At the OFR2 level, AuOSY in #67 ((001) biaxial strain, ε = -1%) shows an electron effective mass m* of 3.04 m_e.
At the r2SCAN+D4 level, CH₇N₇O₄ in #7 (-3% biaxial (001) strain at constant perpendicular cell length) shows an electron effective mass m* of 5.20 m_e.
At the r2SCAN+rVV10 level, C2H6Zn in P21/c shows an electron effective mass m* of 0.83 m_e.
At the mBJ level, Ag₂Se₃Si in #9 shows an electron effective mass m* of 0.26 m_e.
At the DFT-PBEsol level, Cd3HgS4 in Amm2 shows an electron effective mass m* of 0.07 m_e.
At the BEEF-vdW level, BaO₃Sr₃ in #44 ((001) biaxial strain, ε = +0.5%) shows an electron effective mass m* of 0.31 m_e.
According to rev-vdW-DF2, 1T-HfSe₂ (+4.5% [11̄00] uniaxial strain) has an electron effective mass m* of 0.41 m_e.
According to DFT-HSE06, NiAs-type BaO (P = 8 GPa) has an electron effective mass m* of 0.50 m_e. Experiment gives BaO (phase not stated) at ambient pressure an electron mass of 0.59 m_e (600 K, Hall mobility).